Crystal	Space group	Functional	Remark	Debye-averaged speed of sound [km/s]	Maximum sound velocity over all directions [km/s]	Minimum sound velocity over all directions [km/s]	Polycrystalline specific acoustic impedance ρv_L [MRayl]	Cahill minimum thermal conductivity κ$_{min}$ at room temperature [W/(m·K)]
Zn2GeO4	I-42d	DFT (r2SCAN)	-	3.06	6.18	1.99	30.4	1.03
orthorhombic ZnBe$_{2}$O$_{3}$	Cmc2$_{1}$, No. 36	DFT (r2SCAN)	-	5.54	9.04	4.75	39.1	1.72
cubic YScAu$_{2}$	Fm$\bar{3}$m, No. 225	r²SCAN+rVV10	metallic, and in good metals electrons carry most of the heat	1.69	3.73	1.40	38.0	0.46